Computed values

DFT-r2SCAN predicts that P substituting for S (next to 1 Cu and 3 Rh) in Rh3Cu3S8 (R-3m) (12.5% P) has an a of 6.945 Å, a unit-cell edge length c of 16.84 Å, a mean dopant-site bond length (CN = 4) of 2.319 Å and a volume change per atom of -0.173 %.

r2SCAN+rVV10 gives Pb₂SnBr₆ (R3̄m, rhombohedral) an a of 4.374 Å and a unit-cell edge length c of 56.48 Å.